Within PBEsol, NbCo5 (space group P-62m) (on the lattice of MnCo5) is found to have a mean distance to the nearest neighbour of 2.382 Å and a mean distance from the Nb site to its 12 nearest neighbours of 2.472 Å.

Within r2SCAN, CaZrSn2O7 (space group C2) (on the lattice of CaZrTi2O7) is found to have a mean distance to the nearest neighbour of 1.963 Å and a mean distance from the Sn site to its 4 nearest neighbours of 1.937 Å.

trigonal VZrS3Te (space group P3m1, trigonal) (on the lattice of HfZrS3Te) was studied in rVV10, where its mean distance to the nearest neighbour equals 2.575 Å and its mean distance from the V site to its 3 nearest neighbours equals 2.393 Å.

trigonal VSSe (space group P3m1, trigonal) (on the lattice of HfSSe) was studied in r2SCAN+D3(BJ), where its mean distance to the nearest neighbour equals 2.519 Å and its mean distance from the V site to its 6 nearest neighbours equals 2.531 Å.